DFT results

Crystal  Symmetry  Case  Functional  Remark  Result
clean Mo(110) surface  -  C atom (in C6H16NSi; bonded to 3 H and C; one of 4 alike) of reacted SiH3(NiPr2) (split into C6H16NSi (on Mo) and H (on Mo)), at a coverage of 0.89/nm²  r²SCAN on r²SCAN+rVV10 geometries  other products may be lower; a charge-transfer final state, so the main line may lie higher  net Bader charge of the core-ionized carbon atom, core-hole charge included -1.10 e; ΔN<sub>Bader</sub> of the adsorbate (core-hole state minus ground state, overestimates charge transfer) 0.47
amorphous Al<sub>2</sub>O<sub>3</sub> with 7.2 OH/nm²  -  reaction MoF6 → MoF5* + F* at a full inhibitor layer of butylphosphonic acid (bound by BuPO3H2 + OH* → PC4H10O3* + H2O; 5.4 per nm²), 10 Pa gas pressure, 1.11 nm² cell  transition-state theory on rev-vdW-DF2//r²SCAN+rVV10  not checked against measurements; from a constrained structure, not a true saddle; one patch of a glass that a learned potential made; the reference layer relaxed to a lower form; the slab has a lower form; with estimated vibrations  log10 of the rate constant from the adsorbed state in s⁻¹ at 400 °C -34.8
Nb<sub>3</sub>Al  Pm-3n  Cl<sub>i</sub> center  PBEsol + defect scattering theory  not checked against measurements; the lattice has imaginary phonons in one or more functionals; may not be converged with the cell's size; a host atom left its site as it relaxed; may depend on the cell's size; another form has nearly the same energy  dilute-limit defect resistivity per at.% 58.2 μΩ cm per at.%
isolated Rb⁰–Tl⁰ atom pair  -  lowest state found, referenced to the free atoms  scalar-relativistic ωB97M-V  not checked against measurements  two-body interaction energy at 0.8 Å separation 687.8 eV; two-body interaction energy at 0.9 Å separation 425.8 eV; two-body interaction energy at 1 Å separation 269.6 eV
AlN  P6<sub>3</sub>mc  wurtzite-type, equal biaxial tensile strain parallel to (0001), out-of-plane lattice parameter optimized  r2SCAN  -  in-plane normal stress σ_[2-1-10] at σ<sub>max</sub> (+ for tension) 25.2 GPa; in-plane normal stress perpendicular to [2-1-10] at maximum stress (tension positive) 25.2 GPa; smallest aluminum–nitrogen separation at maximum stress between atoms that were neighbours at zero strain 1.91 angstrom; maximum Al–N bond length at peak stress (bonds as defined in the unstrained crystal) 1.97 angstrom
O vacancy binding two H atoms in a-InGaZnO<sub>4</sub>  -  -  HISS  a learned potential made the glass; not checked against measurements  standard deviation over vacancy sites of the energy change per H on trapping H from H<sub>2</sub> gas, charge 0 for the empty and 0 for the filled vacancy, Fermi level at the conduction band minimum (CBM) 0.19 eV; standard deviation over vacancy sites of the energy change per H on trapping H from H<sub>2</sub> gas, charge +2 for the empty and 0 for the filled vacancy, Fermi level at the conduction band minimum (CBM) 0.24 eV
hydroxylated monoclinic HfO2(-111), with 2.3 terminal OH and 2.3 bridging OH per nm²  -  band of the O-H stretch of OH bonded to two Hf (one mode per cell) at the reacting site after the step O-H* + HfCl4 → O-HfCl3* + HCl, 1.3 nm² cell  rev-vdW-DF2  such values missed their lab check in r2SCAN+rVV10; the product may have lower forms  harmonic frequency 3654 cm^-1
the gas-phase dissociative ionization e⁻ + PO(OH) → PO + OH⁺ + 2 e⁻  -  -  PBE0-D3(BJ)//ωB97X-D3(BJ)  not checked against measurements  thermochemical threshold at 0 K 17.61 eV
an isolated pair of neutral N and I atoms  -  lowest electronic state found, head-on collision, by centre-of-mass energy  scalar-relativistic MP2  not checked against measurements  r<sub>min</sub>(E = 1 eV) 1.569 angstrom; r<sub>min</sub>(E = 3 eV) 1.492 angstrom; r<sub>min</sub>(E = 10 eV) 1.346 angstrom; r<sub>min</sub>(E = 30 eV) 1.164 angstrom; r<sub>min</sub>(E = 100 eV) 0.922 angstrom; r<sub>min</sub>(E = 300 eV) 0.677 angstrom
gaseous WCl2Br⁻  -  quintet, anion of: bromodichlorotungsten  ωB97X-D3(BJ)  -  harmonic frequency 1 of 6 (lowest to highest) 51 cm^-1; harmonic frequency 2 of 6 (lowest to highest) 71 cm^-1; harmonic frequency 3 of 6 (lowest to highest) 97 cm^-1; harmonic frequency 4 of 6 (lowest to highest) 224 cm^-1; harmonic frequency 5 of 6 (lowest to highest) 319 cm^-1; harmonic frequency 6 of 6 (lowest to highest) 329 cm^-1
adsorbed layer of C<sub>6</sub>H<sub>6</sub> on Si-terminated Mo<sub>3</sub>Si(110)  -  periodic surface cell of 2.03 square nanometres  RPBE//rev-vdW-DF2  not checked against measurements  E<sub>ads</sub> per adsorbate at 3.4 nm⁻² (average, negative = bound) 0.36 eV
hydroxylated monoclinic ZrO<sub>2</sub>(-111) slab carrying 4.5 bridging OH groups per square nanometer  -  band of the antisymmetric Mo-O stretch of O bonded to Mo and Zr (2 modes per cell) at the reacting site after the step O-H* + MoO2Cl2 → O-MoO2Cl* + HCl, slab model with a cell area of 1.3 nm²  rev-vdW-DF2  not checked against measurements; the product may have lower forms  absolute IR intensity A per cell (E-field perpendicular to the surface) 35 km/mol
the aqueous oxidation of the Si-H bond of Si(SiH3)(PH2)(OH)-H (a cluster model of silicon with phosphorus) by peracetic acid  -  3 further explicit waters, etchant at 1 mol/L, multistep oxidation  LC-ωPBE-D3(BJ)/SMD//B3LYP-D4  this method missed its lab check  maximum Gibbs energy rise from the reactants or any minimum to a later transition state at 25 °C 134.7 kJ mol⁻¹; base-10 logarithm of the per-bond Eyring rate in s⁻¹ at 25 °C and an etchant concentration of 1 mol L⁻¹ -10.8
D022-TiGa<sub>3</sub>  -  r2SCAN lattice parameters and atomic positions  LAK  -  a-axis ρ₀λ figure of merit in the constant-mean-free-path approximation 14.0 ×10⁻¹⁶ Ω m²; ρ₀λ product along c (constant mean free path approximation) 15.2 ×10⁻¹⁶ Ω m²; ρλ product (constant mean free path, from the direction-averaged conductivity) 14.4 ×10⁻¹⁶ Ω m²
Co(PF<sub>3</sub>)(a) → Co(a) + PF<sub>3</sub>(a) on the (100) face of CoSi exposing both Co and Si  -  -  optB88-vdW//rev-vdW-DF2  this method puts whole depositions too far uphill  surface reaction energy ΔE, each adsorbate in its own cell 0.01 eV
NiAl  Pm-3m  surface step with line direction [1-10] on the (110) plane, vicinal (2 2 -1), terrace width = 5.7 Å, step height = 1 layer, unreconstructed, minimum-energy edge termination (PBEsol, midpoint μ), CN_min = 7 (Al), Al excess vs bulk + terraces = 0.5 atoms/period  r²SCAN+rVV10 on rescaled PBEsol geometries  this method missed its lab check  ledge energy per edge period with μ at the mean of its pure-element bounds 521 meV; E<sub>step</sub> per unit length (μ midway between the pure-element limits) 129.0 meV/Å; step energy per repeat unit under Ni-rich conditions (Δμ_Ni = 0 relative to elemental Ni) 866 meV; step energy per repeat unit under Al-rich conditions (Δμ_Al = 0 relative to elemental Al) 177 meV
wurtzite GaN with Y on 16.7% of the cation sites  -  (0001) film at +2% biaxial strain, one quasi-random Ga40Y8N48 cell, lowest unconstrained path found for polarization reversal in 48 formula units  r²SCAN+rVV10  -  transition-state volume per cation 25.31 Å3; c/a ratio in the transition-state geometry 1.555; theoretical bandgap (at the transition state) 1.87 eV
gas-phase dissociation InCl2(OPh)⁺ → InCl(OPh)⁺ (rearranged) + Cl  -  -  ωB97M-V//ωB97X-D3(BJ)  not checked against measurements  fragmentation energy at 0 K 3.23 eV
Cr-substituted polar orthorhombic ZrO<sub>2</sub> with Cr on 6.25% of cation sites and 1.56% of the O sites vacant to compensate it  -  zero stress, single Zr<sub>30</sub>Cr<sub>2</sub>O<sub>63</sub> SQS, homogeneous polarization switching via Pbcm, O ions crossing the cation planes  LDA  the same calculation in r2SCAN+rVV10 missed its lab check; real films switch at far lower fields  intrinsic coercive field for forward switching, from the steepest slope of the energy path 17.6 MV/cm; intrinsic coercive field from the maximum slope of the switching path, backward 18.3 MV/cm
gas-phase dissociative electron attachment e⁻ + α-terpinene → C10H15 (SMILES C[C](C)C1=CC=C(C)CC1) + H⁻  -  parent molecule: 1-isopropyl-4-methyl-1,3-cyclohexadiene  ωB97M-V//ωB97X-D3(BJ)  not checked against measurements  thermochemical threshold at 0 K 2.53 eV
Si-I  -  (H<sub>i</sub>–C<sub>Si</sub>) defect complex, charge +1, C3v symmetry, local vibrational mode: the 2nd highest of 4, a bend or wag of H across its bond to C, 2-fold degenerate  RPBE at r²SCAN's lattice  -  vibrational wavenumber in the harmonic approximation using a cell with 64 sites 868 cm^-1
the gas-phase abstraction Ni(acac)2 + CH3 → Ni(CH3C(O)CHC(CH2)O)(acac) + CH4  -  acac: acetylacetonate  PBE0-D3(BJ)//ωB97X-D3(BJ)  the same calculation in ωB97M-V missed its lab check on transition metals' reaction enthalpies; a ground state's spin is unsure  enthalpy change from reactants to products at 298 K -48.2 kJ mol⁻¹
ZrO<sub>2</sub>, tetragonal, S.G. P42/nmc, cation sites 12.5% In and 12.5% Nb  -  stress-free, Zr<sub>24</sub>In<sub>4</sub>Nb<sub>4</sub>O<sub>64</sub> SQS supercell, one configuration  r²SCAN+rVV10  -  average QTAIM atomic charge of In 2.03 e; average QTAIM atomic charge of Zr 2.70 e; average QTAIM atomic charge of Nb 2.85 e; average QTAIM atomic charge of O -1.32 e
isolated Y⁰–Cd⁰ atom pair  -  energetically most favorable electronic state identified  scalar-relativistic r²SCAN  -  relative energy E<sub>rel</sub> of the second-lowest vs. the lowest electronic configuration found at 0.7 Å 0.58 eV; relative energy E<sub>rel</sub> of the second-lowest vs. the lowest electronic configuration found at 0.8 Å 0.11 eV; relative energy E<sub>rel</sub> of the second-lowest vs. the lowest electronic configuration found at 0.9 Å 0.14 eV; relative energy E<sub>rel</sub> of the second-lowest vs. the lowest electronic configuration found at 1 Å 0.24 eV; relative energy E<sub>rel</sub> of the second-lowest vs. the lowest electronic configuration found at 1.1 Å 0.25 eV; relative energy E<sub>rel</sub> of the second-lowest vs. the lowest electronic configuration found at 1.2 Å 0.25 eV